First-principles data

According to optB88-vdW//rev-vdW-DF2, MoH2Cp2* → MoH2(Cp)* + (Cp)* on Mo(110) precovered with 11.4 H per nm² (cell cross-section 1.75 nm^2) (remark: the same calculation in rev-vdW-DF2 missed its lab check on clean surfaces' barriers; an adsorbate's ring lies on the surface, and has nearly left its metal; an adsorbed state may be short-lived) has an energy barrier for the surface reaction from the adsorbed initial state of 0.15 eV. At the r2SCAN on HSE06 geometries level, La on Al's site next to La on Al's site in alpha-Al2O3 (R-3c) (charge +1, spin 1/2, about C1 symmetry, nucleus: Al with 6 O at 1.80 to 2.01 Å, 1.96 Å from the atom with the most spin) (remark: the isotropic part lacks core polarization) shows an a_iso(²⁷Al) of -12.8 MHz and a ²⁷Al anisotropic hyperfine constant b (A∥ = a + 2b) of 0.52 MHz. According to harmonic transition-state theory on rev-vdW-DF2, the reaction SiH2SiH2* → 2 SiH2* on Ni-terminated δ-Ni2Si(100) (axes b < a < c) precovered with 13.4 Si per nm² (cell cross-section 1.05 nm^2) (remark: this method missed its lab check on clean surfaces' barriers; the surface itself rearranges; the barrier may be too high, as the path starts above the reactants' lowest state; the saddle has no imaginary mode on a rigid slab) has a log10 of the forward rate coefficient in s⁻¹ at 200 °C of 2.7, a log10 of the forward rate coefficient in s⁻¹ at 300 °C of 4.4 and a log10 of the forward rate coefficient in s⁻¹ at 400 °C of 5.6. According to r²SCAN, a Sc-for-Si substitution next to the F interstitial (Sc_{Si}–Fᵢ) in 4H-carborundum (P6₃mc, No. 186) (4H polytype, charge -2, on the Si site with 4 C at 1.88 to 1.89 Å, atom: F with 3 Si at 1.90 to 2.06 Å, 1 Sc at 2.21 Å and 6 C at 2.25 to 2.42 Å, part of the defect) has a ground-state partial charge on fluorine from Bader analysis of -0.95 e. At the r2SCAN+rVV10 level, a surface Cu atom (bonded to 9 Cu, and to O of the adsorbate; 0.1 Å above the adsorbate-free surface's top heavy atom) beside intact adsorbed POCl3 on bare Cu(111) (coverage 1.14 per nm²) (remark: at best metastable, as a reacted form is lower) shows a min. Cu-Cu bond distance of 2.54 Å, a longest Cu-Cu bond distance of 2.55 Å and a r(Cu_surf–O_ads) of 2.20 Å. According to harmonic transition-state theory on rev-vdW-DF2, the reaction PH* → H* + P* on Al/Cu-terminated η2-CuAl(001) (axes b < c < a) (remark: this method missed its lab check on barriers) has a log10 of the forward rate coefficient in s⁻¹ at 200 °C of 8.5, a log10 of the forward rate coefficient in s⁻¹ at 300 °C of 9.3, a log10 of the forward rate coefficient in s⁻¹ at 400 °C of 9.9 and a log10 of the reverse rate constant in s⁻¹ at 300 °C, per site at unit coverages of 4.9. At the r2SCAN on r2SCAN+rVV10 geometries level, an O atom (bonded to W, and to Rh of the surface) of intact adsorbed WOCl4 on clean Rh(111) (adsorption density 1.01 nm⁻²) (remark: partly dissociated, with a bond stretched by over 18%; at best metastable, as a reacted form is lower) shows an initial-state Bader charge of O (no core hole) of -0.84 e, a Bader charge on core-ionised O, counting the hole's positive charge of -0.61 e and an extra electrons in the adsorbate's Bader volumes with the core hole relative to the ground state (overestimate of charge transfer) of 0.88. At the r2SCAN on HSE06 geometries level, an Al-for-Ga substitution next to a Li-for-Ga substitution (AlGa–LiGa) in hexagonal gallium mononitride (q = 0, S = 1, approximate C1 symmetry) shows a sum of Al atomic spin populations of 0.00 electrons, a sum of Ga atomic spin populations of -0.05 electrons, a sum of Li atomic spin populations of 0.04 electrons and a sum of N atomic spin populations of 2.01 electrons. According to HSE06, a Ti-for-Hf substitution next to the Li interstitial (Ti_{Hf}–Liᵢ) in baddeleyite-type hafnium(IV) oxide (overall spin moment 1 μB when the defect charge is 0, 2 μB when it is -1) has an ε(-1/0) − E_v of 4.90 eV and an E_c − ε(-1/0) of 0.82 eV. At the rev-vdW-DF2 on r2SCAN+rVV10 geometries level, the reaction Ga-O + NH3 → Ga-NH2 + H-O of one molecule with one Ga-O bond in a-InGaZnO₄ (one scissile bond (2 Å, chosen for a low TS), attacked Ga center bound to 5 O, leaving-group O to 2 Ga and 2 In at 93°, 100° and 121° to the scissile bond) (remark: the same calculation in r2SCAN+rVV10 missed its lab check on reaction energies; a learned potential made the glass; other bonds change too; the search is unsure in glasses with a metal; the attacked bond doesn't fully break) shows a net reaction energy E_rxn (reference: molecule in vacuum and empty glass matrix, negative values favorable) of 0.39 eV. According to GGA-PBEsol, the band of the symmetric C-H stretch of CH3 bonded to N (6 modes per cell) at the reacting site before the step O-Mo(NMe2)3* → O-MoH(NMe2)2* + MeN=CH2 (earlier: Mo(NMe2)4 binds at O-H and loses NMe2 as HNMe2) on α-cristobalite SiO₂(101) surface with 4.9 single silanol groups per nm² (supercell cross-section 1.6 nm²) has a d_avg of the bonds involved in the stretching mode of 1.109 Å. According to HSE06, an O vacancy near the interface of HfO2 on Ga-terminated GaAs(001) (0.4 Å into the amorphous HfO2 from interface 2, the lower cation-terminated (001) face of GaAs against HfO2, at a site bonded to 2 Ga + 1 Hf) (remark: one site in one model; one charge is only metastable; this method missed its lab check; includes rebonding) has a vertical charge transition level above the GaAs VBM (charge -2 → -1) of 0.60 eV, a reorganisation energy released in charge state -1 after vertical charge transition from -2 of 1.01 eV and a mass-weighted distortion ΔQ (-1/-2) of 15.2 amu^½ Å. According to harmonic transition-state theory on rev-vdW-DF2, the reaction Ni(CH2CHCH2)(Cp)* → Ni(cyclo[CCHCHCHCH])(CH2CHCH2)* + H* on Ni/Si-terminated NiSi(111) precovered with 2.6 H per nm² (cell cross-section 1.16 nm^2) (remark: this method missed its lab check on clean surfaces' barriers; the layer rearranges into a higher form than its reference, and a lower one may exist; any barrier to entering the layer is left out; may be too fast, as any rise to the separated fragments isn't counted) has a log10 of the reactive uptake coefficient at 300 °C, excluding site blocking by the layer of -1.5. According to HSE06, Ba on Hf's site in HfZrO4 (P-1) (an ordered alloy, with the pure elements as reservoirs) (remark: a hybrid suits this metal reservoir poorly; not checked against measurements) has a formation energy (E_F = E_g/2) of 6.77 eV, a stable charge state q at midgap E_F of -2 e, an E_f(q = 0, E_F = E_VBM) of 9.08 eV and an E_f(q = -2, E_F = E_VBM) of 12.22 eV. At the r2SCAN on HSE06 geometries level, a Pd-for-Zr substitution (PdZr) in monoclinic zirconium(IV) oxide (charge -3, spin 1/2, about C1 symmetry, nucleus: O with 4 Zr at 2.10 to 2.31 Å, 4.59 Å from the atom with the most spin) (remark: in a test radical the isotropic part was over 25% off the all-electron value) shows a ¹⁷O hyperfine coupling (A_xx + A_yy + A_zz)/3 of -3.70 MHz and an anisotropic ¹⁷O hyperfine coupling constant b (A∥ = a + 2b) of -0.98 MHz. At the r²SCAN level, an O atom (bonded to 1 In and 2 Zn; 2.15 Å from the defect) at interstitial H (charge +1; as a hydroxyl; nearest metals Ga at 2.5 Å, In at 2.7 Å, In at 3.0 Å, Zn at 3.0 Å and Ga at 3.1 Å) in amorphous phase of In-Ga-Zn-O with 1:2:1 cation stoichiometry (remark: such values missed their lab check; a learned potential made the glass) shows a ¹⁷O quadrupole coupling constant (C_Q) of 4.78 MHz and a η_Q of 0.64.